Computed values

We ran EV93 on zirconium trisulfide (ZrS3) (Cmcm) (+1.5% uniaxial strain along [001], other dimensions held) and found that its conduction-band effective mass is 0.84 m₀.

When C10H4Br4N2 (Cc) (at 2 GPa) is calculated with r2SCAN+D3(BJ), the conduction-band effective mass is 2.51 m₀.

When Hg3STe2 (P1) is calculated with DFT-PBEsol, the conduction-band effective mass is 0.52 m₀.

When Hg2MgS6Zn3 (P1) is calculated with DFT-PBEsol, the conduction-band effective mass is 0.14 m₀.

When O8P2RbTa (C2/m) (+1.5% uniaxial strain along [001]) is calculated with DFT-PBEsol (remark: doubtful), the conduction-band effective mass is 1.20 m₀.

When Mg2O6TiZr (P4/mmm) is calculated with DFT-HSE06, the conduction-band effective mass is 0.32 m₀.

When demicheleite-(I) (bismuth sulfide iodide) is calculated with DFT (LDA), the conduction-band effective mass is 0.28 m₀.

When chalcopyrite magnesium germanium arsenide (at 0.5 GPa) is calculated with DFT-HSE06, the conduction-band effective mass is 0.11 m₀.